Calculated properties

formula, symmetry, system, functional, remark, M_tot(with vacancy) − M_tot(pristine) [μB]
Tm3DyO6, #73, neutral O-site vacancy, r2SCAN, 4f moments left out, 0.00
Nb2NiO6, #60, neutral O-site vacancy, r2SCAN, -, -2
Li12Mg3Hf2Zr7N18, Cm, neutral N vacancy, r2SCAN, -, 0.00
WLi3Cs2As3Se, #7, neutral Se-site vacancy, r2SCAN, -, 0.00
WZr15O9N16, #1, neutral N-site vacancy, r2SCAN, -, 1
Fe3MnBa8S16, #6, neutral S-site vacancy, r2SCAN+rVV10, -, -0.15
Cd2Sr4As2Se3, #164, neutral Se-site vacancy, r2SCAN+rVV10, -, 0.00
PbLa2Se4, I-42d, neutral Se vacancy, r2SCAN+rVV10, -, 0.00
TaAlSrBaO6, #216, neutral O-site vacancy, r2SCAN, -, 0.00
IrBaGe3, #63, neutral Ba-site vacancy, r2SCAN, -, 0.00
ZnCdRb2H2Te2, #33, neutral Zn-site vacancy, r2SCAN+rVV10, -, 0.00
IrBa2NaO6, #225, neutral O-site vacancy, r2SCAN, -, 0.17